Ag_1 on clean TiC(100)
functional: r2SCAN+rVV10
distance to the nearest C atom (at the easiest hop's saddle): 2.46 Å
height above the clean surface's outermost atom (at the easiest hop's saddle): 2.01 Å
Bader charge (at the easiest hop's saddle): 0.23 e
magnitude of its Hirshfeld spin moment (at the easiest hop's saddle): 0.00 μB

lone Cu adatom on biaxially stretched graphene (1.5% tensile strain)
functional: r2SCAN+rVV10
distance to the nearest C atom (at its lowest site): 2.13 Å
height above the clean surface's outermost atom (at its lowest site): 2.07 Å
Bader charge (at its lowest site): 0.15 e
magnitude of its Hirshfeld spin moment (at its lowest site): 0.74 μB